DFT results

At the r2SCAN level, In3AlBi4 [Pm] shows a mean distance from the Bi site to its 4 nearest neighbours of 2.884 Å.
At the r2SCAN level, InAl2P2Bi [Cm, No. 8] shows a mean distance from the Bi site to its 4 nearest neighbours of 2.738 Å.
According to r2SCAN, GaBi3P4 [Pm, No. 6] has a mean distance from the Bi site to its 4 nearest neighbours of 2.825 Å.
At the r2SCAN level, Mg2Si2P3Bi [C2, No. 5] shows a mean distance from the Bi site to its 4 nearest neighbours of 2.729 Å.
According to r2SCAN, Mg4InGaBi2N8 [Pm] has a mean distance from the Bi site to its 4 nearest neighbours of 2.128 Å.
At the r2SCAN level, Ag2Bi2SeTe3 [C2/m] shows a mean distance from the Bi site to its 4 nearest neighbours of 3.063 Å.
At the r2SCAN level, Cd2Si2P3Bi [C2, No. 5] shows a mean distance from the Bi site to its 4 nearest neighbours of 2.732 Å.
According to r2SCAN, Bi3Ga3Cd3SeS2 [Cm, No. 8] has a mean distance from the Bi site to its 4 nearest neighbours of 2.741 Å.